Calculated properties

- Mg₂H₄MoWO₁₀ (space group P1, #1): GGA-PBE energy of mixing from MgH2MoO5 and MgH2WO5 in the P-1 structure 0.067 meV/atom